First-principles data

gas-phase ion-pair formation e⁻ + SMe → CH3⁺ + S⁻ + e⁻, parent molecule: methanethiyl radical by CCSD(T)//ωB97X-D3(BJ) (remark: not checked against measurements) → thermochemical threshold energy at 0 K 10.80 eV
isolated MgO(110) slab of 12 cation planes built from the B1 (Fm-3m) phase, clean slab by r2SCAN+rVV10 (remark: not checked against measurements) → mean bond length in cation layer 1 (counted from the surface, mean of both faces) 2.038 Å, mean bond length in cation layer 2 (counted from the surface, mean of both faces) 2.077 Å, mean bond length in cation layer 3 (counted from the surface, mean of both faces) 2.096 Å, mean bond length in cation layer 4 (counted from the surface, mean of both faces) 2.092 Å, mean bond length in cation layer 5 (counted from the surface, mean of both faces) 2.094 Å, mean bond length in cation layer 6 (counted from the surface, mean of both faces) 2.093 Å
bare NiAl(110), N atom (bonded to 2 C and Sn, and to Al of the surface; N-C 1.47 Å, N-Sn 2.45 Å, N-surface Al 1.98 Å; one of 2 alike) of intact adsorbed Sn(NMe2)4, coverage 1.08 per nm² by r2SCAN ΔSCF on r2SCAN+rVV10 geometries (remark: its lab check passed, but had no case like this; partly dissociated, with a bond stretched by over 18%) → core-level N 1s binding energy (from the Fermi level, calibrated to one measured line) 397.89 eV
an O vacancy in amorphous InGaZnO4 of low density (5.53 g/cm³), 168-atom sample no. 6, Fermi level at the conduction band minimum, against ½O2 by hybrid DFT (HSE06) (remark: a learned potential made the glass; not checked against measurements) → formation energy at the most stable site (charge 0) 2.22 eV
B2 AgZn, after r2SCAN structural relaxation by LAK + Boltzmann transport with a constant mean free path (remark: the same calculation in r2SCAN missed its lab check; the mean Hall coefficient's sign depends on the scattering that is assumed) → ordinary weak-field Hall coefficient at 295 K (negative if electron-like) 0.514 ×10⁻¹⁰ m³/C
a rearranged form of bare β-Ga2O3(010), after replacing 0.7 O per nm² by S, 1.37 nm² cell by r2SCAN+rVV10 → shift of the vacuum level from the unmodified surface (against the potential deep in the slab) 0.05 eV
Si-O bond-breaking step in wet etching of low-k SiCOH (modeled by the Si(CH3)3-OSiH3 cluster) by HF in water, microsolvated by 3 extra waters, 1 mol/L etchant, associative route by LC-ωPBE-D3(BJ)/SMD//B3LYP-D4 (remark: this method missed its lab check; in ωB97M-V/SMD it lies below a neighboring minimum, so is no barrier from that side) → Gibbs energy of the first transition state relative to the separated reactants (Si-F forms and 2 H transfers, 25 °C) 109.8 kJ/mol, Gibbs energy of the second transition state relative to the separated reactants (Si-O breaks and 2 H transfers, 25 °C) 107.3 kJ/mol
wurtzite AlN, (0001) film at +3% biaxial strain by DFT (LDA) (remark: the same calculation in r2SCAN+rVV10 missed its lab check) → electromechanical coupling kt² 17.7 %
benzene adsorbed on Si(100)-(2×1), with one Cl on each dimer atom, coverage 0.85 per nm², intact by r2SCAN+rVV10 → net Bader charge on the adsorbate 0.02 e, vacuum level shift on adsorption -0.04 eV
PbNbS2 in P63/mmc, #194, after r2SCAN structural relaxation by r2SCAN with spin–orbit coupling → ballistic conductance per area (across the (0001) plane) 0.136 ×10¹⁵ S/m², ballistic conductance per area (across the (10-10) plane) 0.391 ×10¹⁵ S/m², ballistic conductance per area (across the (11-20) plane) 0.374 ×10¹⁵ S/m², ballistic conductance per area (across the (10-11) plane) 0.393 ×10¹⁵ S/m²
the transition state of the gas-phase ligand exchange MoF6 + SiH2Cl2 → MoHF5 + SiHCl2F, singlet path by ωB97X-D3(BJ) → magnitude of the imaginary frequency 143 cm-1, Mo-Si distance (additional bond between the two reactants) 3.01 Å, Mo-Si Mayer bond order (additional bond between the two reactants) 0.22, total Hirshfeld charge on the first reactant's atoms -0.02 e
zinc-blende SiGe, interstitial Si, C1-like S = 1/2 center in charge state -1 in the ordered alloy by DD-PBE0 on HSE06 geometries (remark: the state is in doubt; probably depends on the cell's size) → net spin on all the Ge atoms 0.47 electrons, net spin on all the Si atoms 0.52 electrons
the reaction WF6* + Si* → WF5* + SiF* on Si-terminated tetragonal WSi2(112) by harmonic transition-state theory on r2SCAN+rVV10//rev-vdW-DF2 (remark: the same calculation in rev-vdW-DF2 missed its lab check on barriers; DFT didn't follow the whole path) → log10 of the forward rate constant in s⁻¹ (200 °C, per site at unit coverages) -2.0, log10 of the forward rate constant in s⁻¹ (300 °C, per site at unit coverages) 0.5, log10 of the forward rate constant in s⁻¹ (400 °C, per site at unit coverages) 2.3
bare W(110), HfCl4 adsorbed on a full inhibitor layer of bis(dimethylamino)dimethylsilane (bound by SiMe2(NMe2)2 → SiC4H12N* + C2H6N*; 1.3 per nm²), less one molecule per cell,, 1.48 nm² cell by transition-state theory on rev-vdW-DF2//r2SCAN+rVV10 (remark: not checked against measurements; with estimated vibrations) → Arrhenius activation energy of molecular desorption (250 °C) 2.52 eV, log10 of the rate constant of molecular desorption in s⁻¹ (150 °C) -11.7, log10 of the rate constant of molecular desorption in s⁻¹ (250 °C) -5.9, log10 of the rate constant of molecular desorption in s⁻¹ (350 °C) -2.1
one copper atom on free-standing monolayer 1H-MoSe2 with one molybdenum vacancy, transition-state structure for through-plane migration across the sheet by r2SCAN+rVV10 → distance from the sheet's mid-plane 0.00 Å, Bader charge of Cu 0.51 e, shortest Cu-Se distance 2.44 Å, shortest Cu-Mo distance 2.97 Å, deformation energy of the sheet 0.15 eV
polar orthorhombic (Pca21) ZrO2 with Ba on 3.12% of the cation sites and compensating vacancies on 1.56% of the O sites, clamped to the polar phase's (001) plane at -3% biaxial strain, in its own lowest orientation, one quasi-random Zr31BaO63 cell by HSE06 on r2SCAN+rVV10 geometries (remark: not checked against measurements) → calculated band gap (counting any defect levels) 5.32 eV
isolated neutral Cl–Sc diatomic system, interaction energy as a fraction of the bare internuclear repulsion, lowest state identified by scalar-relativistic r2SCAN (remark: not checked against measurements) → screening function (1.6 Å apart) 0.000878, screening function (1.8 Å apart) -0.000732, screening function (2 Å apart) -0.00164
(Sr, H) co-doped rutile TiO2 (1 Ti-site Sr and 2 interstitial H in 16 f.u.), minimum-energy configuration among those examined, symmetry P1, at zero applied stress by DD-PBE0 on r2SCAN+rVV10 geometries (remark: not checked against measurements; the rutile cell can't hold a distortion that may lower it) → calculated band gap 3.34 eV
amorphous InGaZnO_x (In/Ga/Zn molar ratio 4/2/3), O atom (neighbours Zn at 1.99 Å (which has 4 O), Zn at 2.00 Å (4 O), In at 2.10 Å (4 O), In at 2.21 Å (4 O); 2.78 Å from the defect) at an O vacancy (charge +1; the missing O was bonded to 2 In and 1 Zn; nearest metals In at 2.0 Å, Zn at 2.1 Å, In at 2.2 Å, Ga at 3.5 Å and In at 3.5 Å) by HSE06 on r2SCAN geometries (remark: not checked against measurements; a learned potential made the glass; it may ionize in a larger cell; this form is never the stable one in HSE06) → isotropic ¹⁷O hyperfine coupling -158 MHz, principal ¹⁷O hyperfine value (smallest in size) -139 MHz, principal ¹⁷O hyperfine value (middle in size) -141 MHz, principal ¹⁷O hyperfine value (largest in size) -195 MHz
reaction CH3NC(CH)O* + O* → CH3NC(C)O* + OH* on the Ru(10-11) surface by RPBE//rev-vdW-DF2 → activation barrier from the separately adsorbed reactants 1.32 eV
ZrF4(s) in C2/c, etch reaction ZrF4(s) + 4 HI(g) → ZrI4(g) + 4 HF(g) by rev-vdW-DF2//r2SCAN+rVV10 (remark: only r2SCAN+rVV10 has a lab check's verdict) → overall reaction energy per atom removed 3.21 eV
pristine GaAs(110) after adsorption of 0.7 HF/nm², reaction HF(g) → HF(surface, split or whole), 1.35 nm² slab cell by RPBE//r2SCAN+rVV10 (remark: r2SCAN+rVV10 missed its lab check on metals) → mean reaction energy (from zero up to this coverage) -0.49 eV
hydroxylated monoclinic HfO2(-111), with 2.3 terminal OH and 2.3 bridging OH per nm², C atom (in C8H11O2Si; bonded to 3 H and O; one of 2 alike) of the adsorbed product of the step O-H* + SiPh(OMe)3 → O-SiPh(OMe)2* + MeOH, coverage 0.76 per nm² by r2SCAN on r2SCAN+rVV10 geometries (remark: the product may have lower forms) → Bader charge of C (ground state) 0.45 e, Bader charge of C (with the core hole, counting its charge) -0.59 e, adsorbate's gain of Bader electrons with the core hole (which overstates the charge transfer) 0.15, range of the initial-state C 1s shifts over the like atoms (highest less lowest) 0.07 eV
elementary step SiF3CH3* + * → SiF2CH3* + F* on Mo3Si(110) with Si termination by optB88-vdW//rev-vdW-DF2 (remark: not checked against measurements) → reaction energy (each species adsorbed separately) -0.04 eV